compound	symmetry	theory	result
GeVS<sub>2</sub>	P6<sub>3</sub>/mmc, #194	r2SCAN meta-GGA	electrons per atom (filled shells, Ge 4s) 1.8; band centre from the Fermi level (filled shells, Ge 4s) -7.52 eV; electrons per atom (filled shells, Ge 4p) 2.1; electrons per atom (filled shells, V 3d) 4.0; band centre from the Fermi level (filled shells, V 3d) -2.45 eV; electrons per atom (filled shells, S 3p) 4.4
Au<sub>3</sub>GaSi	Cmcm, #63	r2SCAN meta-GGA	electrons per atom (filled shells, Si 3p) 3.0; band centre from the Fermi level (filled shells, Si 3p) -3.54 eV
SrPt2In7	I4/mmm	r2SCAN meta-GGA	electrons per atom (filled shells, Pt 5d) 9.1; band centre from the Fermi level (filled shells, Pt 5d) -3.33 eV; electrons per atom (filled shells, In 5s) 1.2; band centre from the Fermi level (filled shells, In 5s) -5.20 eV; electrons per atom (filled shells, In 5p) 1.9; band centre from the Fermi level (filled shells, In 5p) -2.95 eV
V7Ga3H2	Cmmm	r2SCAN meta-GGA	electrons per atom (filled shells, H 1s) 1.1; band centre from the Fermi level (filled shells, H 1s) -7.71 eV